Calculated properties

Compound; Space group; Case; Theory; Remark; Substitution energy [eV]
tetragonal Ag5ZnIn; No. 123; Sn atom occupying an In lattice site (Sn_{In}), 1/4 substitution; BEEF-vdW; doubtful: it includes the strain energy of another functional's geometry; 0.1
orthorhombic Pb4SnS3Se2; No. 44; Ge atom occupying a Pb lattice site (Ge_{Pb}) (site 4 of 4), 1/12 substitution; MS1; doubtful: it includes the strain energy of another functional's geometry; 0.9
huanzalaite (MgWO4); -; Si atom occupying a W lattice site (Si_{W}), 1/4 substitution; DFT-r2SCAN; doubtful: it includes the strain energy of another functional's geometry; 3.4
triclinic Ta4Pt5Ge5; No. 1; Sn atom occupying a Ge lattice site (Sn_{Ge}) (9-fold site), 1/10 substitution; SevenNet-l3i5+D3(BJ) (machine-learned potential); -; 0.3
triclinic Ba2SrIn; No. 1; Ca atom occupying a Ba lattice site (Ca_{Ba}) (11-fold site), 1/16 substitution; DFT-PBEsol; -; 0.0
trigonal Ti3CAsN; No. 164; O atom occupying a N lattice site (O_{N}), 1/8 substitution; DFT-r2SCAN; -; -1.2
zinc-blende GaAs; F-43m; Cl substituting for As, 1 in 27; BEEF-vdW; doubtful: it includes the strain energy of another functional's geometry; 0.6
tetragonal HfCu4Zn4; No. 139; Ga atom occupying a Zn lattice site (Ga_{Zn}), 1/12 substitution; DFT-PBEsol; -; -0.2
tetragonal MgAg2SnTe4; No. 82; Ga atom occupying a Sn lattice site (Ga_{Sn}), 1/5 substitution; PET-MAD-S 1.6+D3(BJ) (machine-learned potential); -; -0.4
La3CuSiSe7; P63; Bi substituting for Se (site 2 of 3), 1 in 14; DFT-PBEsol; -; 3.2
tetragonal Ba2Nb5O9; No. 123; Pb atom occupying a Nb lattice site (Pb_{Nb}) (5-fold site), 1/10 substitution; PET-OMAD-S (machine-learned potential); -; 5.0
Mg7In2Ga2; C2/m; Cd substituting for In, 1 in 6; PET-OMAD-S (machine-learned potential); -; 0.0
orthorhombic Mg2Ag5Cu; No. 55; Zn atom occupying a Mg lattice site (Zn_{Mg}), 1/8 substitution; DFT-r2SCAN; -; 0.4
tetragonal Mg4Pd3In; No. 123; Ag atom occupying a Mg lattice site (Ag_{Mg}), 1/16 substitution; MACE-MPA-0 (machine-learned potential); -; 0.7
ZnWO4; P2/c; Sc substituting for Zn, 1 in 4; r²SCAN+D3(BJ); -; -4.2
hexagonal NbMoSe2Te2; No. 187; Ta atom occupying a Nb lattice site (Ta_{Nb}), 1/4 substitution; DFT-PBEsol; doubtful: it includes the strain energy of another functional's geometry; 0.1